r²SCAN+rVV10 gives ordered Rb1.5K0.5ThTe3 [C2/m] an average volume of rubidium atoms by Bader partitioning of 30.7 Å^3, an average volume of potassium atoms by Bader partitioning of 22.0 Å^3, an average volume of thorium atoms by Bader partitioning of 24.8 Å^3 and an average volume of tellurium atoms by Bader partitioning of 54.3 Å^3.

r2SCAN predicts that CaLaAu2 [Amm2] has an average volume of calcium atoms by Bader partitioning of 14.7 Å^3, an average volume of lanthanum atoms by Bader partitioning of 23.7 Å^3 and an average volume of gold atoms by Bader partitioning of 33.8 Å^3.